Calculations on AlCl2 on the (0001) surface of ruthenium with rev-vdW-DF2 (remark: this method missed its lab check; some starts fell apart, so it may be short-lived) yield an E_form (ref. Al(s), HCl(g), H2(g)) of -3.95 eV.
With DD-PBE0, we obtain for nitrogen substituting for oxygen in amorphous InGaZnO4 with a low density of 5.53 g/cm³ (mean over sites, Fermi level at the conduction band minimum, against ½N2 and ½O2) (remark: a learned potential made the glass; not checked against measurements, and a related check on crystals missed) an E^f (q = +1) of 6.01 eV and an E^f (q = -1) of 3.36 eV.
Calculations on NH2NH on Mo(110) with 5.3 preadsorbed Br atoms per nm² (1.12 nm² cell) with optB88-vdW//rev-vdW-DF2 (remark: the same calculation in rev-vdW-DF2 missed its lab check on clean surfaces; the layer rearranges into a higher form than its reference, and a lower one may exist) yield a formation energy (reference species: NH3(g), H2(g)) of 0.10 eV and a coverage-induced change in adsorption energy from the clean surface (positive if weaker) of 0.50 eV.
Calculations on RhH(PF3)2 adsorbed on Rh(111) with rev-vdW-DF2 (remark: this method missed its lab check; a bond is so stretched that an adsorbate may be little more than its pieces; a ligand is bound by another atom than usual) yield a ΔE_form (ref. Rh(s), HF(g), PH3(g), H2(g)) of -5.32 eV.